Calculated properties

Q: What does HSE06 give for the vacancy–H complex (V_O–H_i) in theta-Al2O3 (charge 0, spin 1/2, on the O site with 3 Al at a mean 1.79 Å, about Cs symmetry, nucleus: Al with 1 H at 1.72 Å and 5 O at 1.85 to 2.01 Å, 3.37 Å from the atom with the most spin) (remark: this charge is never the stable one; the isotropic part lacks core polarization)?
A: The principal ²⁷Al hyperfine coupling of smallest magnitude is 224 MHz, the principal ²⁷Al hyperfine coupling of second-largest magnitude is 224 MHz and the largest-magnitude principal component of A(²⁷Al) is 266 MHz.

Task: estimate the HSE06 result for the Sc–H complex (Sc_Al–H_i) in aluminum nitride AlN (charge 0, spin 1/2, about Cs symmetry, nucleus: Al with 4 N at 1.88 to 1.90 Å, 3.95 Å from the atom with the most spin, mean of 2 alike) (remark: this charge is never the stable one; the isotropic part lacks core polarization).
Answer: principal ²⁷Al hyperfine coupling of smallest magnitude 21.7 MHz, principal ²⁷Al hyperfine coupling of second-largest magnitude 21.8 MHz and largest-magnitude principal component of A(²⁷Al) 30.0 MHz